Calculated properties

r2SCAN gives monoclinic Sn$_4$Co$_2$Y$_3$ in C2/m an absolute local spin moment on Co including SOC of 1.52 Bohr magnetons. r2SCAN gives orthorhombic Mn$_5$VTa$_6$ in Cmmm an absolute local spin moment on V including SOC of 1.12 Bohr magnetons and a net μ$_{spin}$ (SOC) of 1.81 μB per formula unit. r2SCAN gives tetragonal Cu$_2$Pt$_3$Rh in P4/mmm an absolute local spin moment on Rh including SOC of 1.04 Bohr magnetons and a net μ$_{spin}$ (SOC) of 1.76 μB per formula unit. r²SCAN+rVV10 predicts that orthorhombic UScTe$_3$ in Cmcm has an absolute local spin moment on U including SOC of 2.60 Bohr magnetons and a net μ$_{spin}$ (SOC) of 2.85 μB per formula unit. r²SCAN+U predicts that trigonal CuSrAtO$_6$ in P312 has an absolute local spin moment on Cu including SOC of 1.00 Bohr magnetons and an absolute local spin moment on O including SOC of 0.15 Bohr magnetons. r²SCAN+U predicts that orthorhombic U$_2$O$_2$Cl$_4$F in Cmmm has an absolute local spin moment on U including SOC of 1.19 Bohr magnetons. r2SCAN predicts that monoclinic VSb$_2$ in C2/m has an absolute local spin moment on V including SOC of 0.69 Bohr magnetons. r2SCAN predicts that monoclinic Sn$_2$GaSr$_8$ in C2/m has an absolute local spin moment on Ga including SOC of 0.19 Bohr magnetons. r²SCAN+rVV10 predicts that trigonal CmH$_2$Cl in P$\bar{3}$m1 has a Cm spin moment magnitude (with SOC) of 6.03 Bohr magnetons. r²SCAN+rVV10 predicts that tetragonal NpOBr in P4/nmm has an absolute local spin moment on Np including SOC of 3.23 Bohr magnetons. r2SCAN predicts that tetragonal IrFeLaSi$_2$ in I$\bar{4}$m2 has an absolute local spin moment on Fe including SOC of 1.77 Bohr magnetons. r2SCAN predicts that monoclinic AmPuAl$_2$O$_6$ in Cm has an absolute local spin moment on Pu including SOC of 4.24 Bohr magnetons, an absolute local spin moment on Am including SOC of 5.50 Bohr magnetons and a net μ$_{spin}$ (SOC) of 10.70 μB per formula unit. r²SCAN+U predicts that cubic Ba$_2$UCmO$_6$ in Fm$\bar{3}$m has an absolute local spin moment on U including SOC of 0.88 Bohr magnetons, a Cm spin moment magnitude (with SOC) of 6.08 Bohr magnetons and a net μ$_{spin}$ (SOC) of 7.77 μB per formula unit. r²SCAN+rVV10 gives BaAuPuTe3 in Cmcm an absolute local spin moment on Pu including SOC of 4.80 Bohr magnetons and a net μ$_{spin}$ (SOC) of 4.87 μB per formula unit. r²SCAN+U predicts that monoclinic V$_3$PuO$_9$ in C2/c has an absolute local spin moment on Pu including SOC of 4.12 Bohr magnetons and a net μ$_{spin}$ (SOC) of 4.84 μB per formula unit. r2SCAN predicts that CaLaIrO6 in P-31c has an absolute local spin moment on Ir including SOC of 0.70 Bohr magnetons and a net μ$_{spin}$ (SOC) of 1.84 μB per formula unit. r2SCAN predicts that Co7Pt in Fm-3m has an absolute local spin moment on Co including SOC of 2.01 Bohr magnetons, an absolute local spin moment on Pt including SOC of 0.34 Bohr magnetons and a net μ$_{spin}$ (SOC) of 13.60 μB per formula unit. r²SCAN+U gives rhombohedral Mn$_3$YbBa$_4$O$_{12}$ in R$\bar{3}$m an absolute local spin moment on Yb including SOC of 1.01 Bohr magnetons, an absolute local spin moment on Mn including SOC of 2.50 Bohr magnetons and a net μ$_{spin}$ (SOC) of 1.11 μB per formula unit. r2SCAN predicts that orthorhombic Al$_5$Co$_6$Hf in Cmmm has an absolute local spin moment on Co including SOC of 0.79 Bohr magnetons. r²SCAN+U predicts that trigonal Pu$_2$NaCs$_3$Cl$_9$ in P$\bar{3}$m1 has an absolute local spin moment on Pu including SOC of 4.91 Bohr magnetons. r2SCAN gives tetragonal Hg$_2$LuGd in P4/mmm an absolute local spin moment on Gd including SOC of 7.33 Bohr magnetons. r²SCAN+rVV10 predicts that cubic Rb$_2$AgCmBr$_6$ in Fm$\bar{3}$m has a Cm spin moment magnitude (with SOC) of 6.54 Bohr magnetons. r²SCAN+U predicts that monoclinic UTl$_2$NaI$_8$ in P2/m has an absolute local spin moment on U including SOC of 1.49 Bohr magnetons. r²SCAN+U predicts that monoclinic VMgTl$_2$Cl$_6$ in P2$_1$/c has an absolute local spin moment on V including SOC of 2.51 Bohr magnetons.